Calculations on CoCuInSb in Pmn2<sub>1</sub> ((001) plane strained biaxially by +2.4%) with DFT-PBE yield a volume of 18.6 Å³ per atom.